DFT results

## (001) ZrAl2BaO6 surface [P-1]
the study of adsorption in HSE06+D4 (starting from r2SCAN's structures) results
HSE06+D4 adsorption energy of fluorine: 2.33 eV

## Zr3TiO8 [I-42m], (001) surface
the study of adsorption in HSE06+D4 (starting from r2SCAN's structures) results
remark: on one of two sides that nearly tie
HSE06+D4 adsorption energy of fluorine: 1.41 eV